Crystal	Space group	System	Method	Remark	Result
Al2 Si2 Sr1	P-3m1, no. 164	-1% uniaxial deformation along [0001]	PBEsol	-	density of states within about 0.2 eV of the Fermi level 0.157 states/eV per atom; energy relative to the unstrained cell 0.637 meV/atom; uniaxial stress, positive in tension -0.930 GPa
IrNiGeSi	Pm	-1.5% biaxial strain in the (001) plane	rev-vdW-DF2	-	density of states within about 0.2 eV of the Fermi level 0.354 states/eV per atom; energy relative to the unstrained cell 5.608 meV/atom; mean in-plane stress, positive in tension -4.252 GPa
1T-TiSe2	-	at a pressure of 6 GPa	MS2	-	density of states within about 0.2 eV of the Fermi level 0.262 states/eV per atom; mean Fermi velocity 4.201 10⁵ m/s
Ca1 Ge1 H1 Ni1	P4/nmm, no. 129	biaxially strained by -1% in the (100) plane	r²SCAN	-	density of states within about 0.2 eV of the Fermi level 0.337 states/eV per atom
Ge2 La1 Pd2	I4/mmm, no. 139	+2% uniaxial deformation along [100]	r²SCAN	-	density of states within about 0.2 eV of the Fermi level 0.500 states/eV per atom; energy relative to the unstrained cell 2.635 meV/atom; uniaxial stress, positive in tension 2.343 GPa
Ge2 Si1 Sn3	Imm2, no. 44	biaxially strained by +2% in the (001) plane, cell otherwise fixed	LDA	doubtful	density of states within about 0.2 eV of the Fermi level 0.069 states/eV per atom
O2 V1	I41/amd, no. 141	-	PBEsol	-	density of states within about 0.2 eV of the Fermi level 0.646 states/eV per atom; spin polarisation near the Fermi level 99.06 %; largest spin moment on one atom 1.252 μB
Ir1 Ni3 Si4	R3, no. 146	-	WC	-	density of states within about 0.2 eV of the Fermi level 0.268 states/eV per atom
Hf1 Ni1 Si2	Pmn21, no. 31	-0.75% uniaxial deformation along [100]	PBE	-	density of states within about 0.2 eV of the Fermi level 0.280 states/eV per atom; energy relative to the unstrained cell 0.435 meV/atom; uniaxial stress, positive in tension -1.245 GPa
PtPdGe	I-4m2	-	r²SCAN+rVV10	-	density of states within about 0.2 eV of the Fermi level 0.262 states/eV per atom; mean Fermi velocity 10.34 10⁵ m/s
ordered Zr0.25Ti0.75N	R-3m, no. 166	-	PBE	-	density of states within about 0.2 eV of the Fermi level 0.391 states/eV per atom
Sn	R-3m	-	PBEsol	-	density of states within about 0.2 eV of the Fermi level 0.514 states/eV per atom
Co2 H6 Sn1 Zr1	Amm2, no. 38	biaxially strained by +1.6% in the (001) plane, cell otherwise fixed	PBEsol	-	density of states within about 0.2 eV of the Fermi level 0.474 states/eV per atom; spin polarisation near the Fermi level -5.48 %; largest spin moment on one atom 0.344 μB; energy relative to the unstrained cell 3.524 meV/atom; mean in-plane stress, positive in tension 4.428 GPa
Al1 As2 B1	P-3m1, no. 164	-	PBE+D3(BJ)	-	density of states within about 0.2 eV of the Fermi level 0.339 states/eV per atom
ordered W0.5Mo0.5	P2/m, no. 10	biaxially strained by +3% in the (001) plane	r²SCAN	-	density of states within about 0.2 eV of the Fermi level 0.493 states/eV per atom
Co1 Fe2 Pd1	P4/mmm, no. 123	in the Fe2CoNi lattice	revTPSS	-	density of states within about 0.2 eV of the Fermi level 0.955 states/eV per atom; mean Fermi velocity 2.921 10⁵ m/s; spin polarisation near the Fermi level -75.57 %; largest spin moment on one atom 2.707 μB
Al1 Cu1 Pt2	P4/mmm, no. 123	+1.5% uniaxial deformation along [110]	PBE	-	density of states within about 0.2 eV of the Fermi level 0.188 states/eV per atom; mean Fermi velocity 5.783 10⁵ m/s; energy relative to the unstrained cell 1.577 meV/atom; uniaxial stress, positive in tension 3.095 GPa
W	Im-3m, no. 229	-	r²SCAN	-	density of states within about 0.2 eV of the Fermi level 0.396 states/eV per atom; mean Fermi velocity 8.706 10⁵ m/s
PtPd2NiGe4	Pm	-3% biaxial strain in the (001) plane	PBE	-	density of states within about 0.2 eV of the Fermi level 0.358 states/eV per atom; energy relative to the unstrained cell 17.42 meV/atom; mean in-plane stress, positive in tension -5.891 GPa
hcp Zn	P63/mmc, no. 194	-1% uniaxial deformation along [0001]	PBE+D3(BJ)	-	density of states within about 0.2 eV of the Fermi level 0.191 states/eV per atom; mean Fermi velocity 14.67 10⁵ m/s; energy relative to the unstrained cell 0.548 meV/atom; uniaxial stress, positive in tension -0.870 GPa
TiMo7	P2/m	+1.8% shear strain between [100] and [010]	AM05	-	density of states within about 0.2 eV of the Fermi level 0.530 states/eV per atom; energy relative to the unstrained cell 2.077 meV/atom; shear stress 2.348 GPa
As1 Co1 Cr1	P4/nmm, no. 129	biaxially strained by +4.5% in the (001) plane	LDA	-	density of states within about 0.2 eV of the Fermi level 1.209 states/eV per atom; spin polarisation near the Fermi level 64.37 %; largest spin moment on one atom 1.893 μB; energy relative to the unstrained cell 49.85 meV/atom; mean in-plane stress, positive in tension 13.04 GPa
C1 Cr1 N1 Nb1	P3m1, no. 156	biaxially strained by +3% in the (11-20) plane	PBE	-	density of states within about 0.2 eV of the Fermi level 0.183 states/eV per atom; energy relative to the unstrained cell 34.54 meV/atom; mean in-plane stress, positive in tension 18.50 GPa
HfTiB2	P21/m	-0.5% biaxial strain in the (001) plane	LDA	-	density of states within about 0.2 eV of the Fermi level 0.516 states/eV per atom; energy relative to the unstrained cell 0.831 meV/atom; mean in-plane stress, positive in tension -2.454 GPa
WTiSe2Te2	P-6m2	-	PBE+D3(BJ)	-	density of states within about 0.2 eV of the Fermi level 0.517 states/eV per atom
Si2 Ta1 W1	P4/mmm, no. 123	-	PBE	-	density of states within about 0.2 eV of the Fermi level 0.680 states/eV per atom; mean Fermi velocity 5.598 10⁵ m/s
Rh1 Ru1	R-3m, no. 166	-	WC	-	density of states within about 0.2 eV of the Fermi level 1.066 states/eV per atom; mean Fermi velocity 5.505 10⁵ m/s
WN	P63/mmc	-4.5% biaxial strain in the (0001) plane, other dimensions held	PBE	-	density of states within about 0.2 eV of the Fermi level 0.315 states/eV per atom; energy relative to the unstrained cell 136.1 meV/atom; mean in-plane stress, positive in tension -52.44 GPa
Ni1 Si4 Ta3	Pm, no. 6	-	PBEsol	-	density of states within about 0.2 eV of the Fermi level 0.437 states/eV per atom
Mo1 S1 Se1 Ti1	P3m1, no. 156	-	PBEsol	-	density of states within about 0.2 eV of the Fermi level 0.698 states/eV per atom; mean Fermi velocity 3.799 10⁵ m/s
Se2 Ta1	-	two-dimensional structure, uniaxial ΔL/L_0 = -1% along the in-plane direction orthogonal to a shortest lattice vector	PW91	-	density of states within about 0.2 eV of the Fermi level 0.797 states/eV per atom
fcc YH3	-	biaxially strained by -2.4% in the (001) plane	PBEsol	-	density of states within about 0.2 eV of the Fermi level 0.073 states/eV per atom; energy relative to the unstrained cell 0.731 meV/atom; mean in-plane stress, positive in tension -0.962 GPa